Calculated properties

Within r²SCAN+rVV10, In2GaB3N6 in P-6, no. 174 (remark: doubtful: it includes the strain energy of another functional's geometry) is found to have a ΔE_mix vs. P63/mcm InB2N3 and P63/mcm InGa2N3 of 105.9 meV/atom.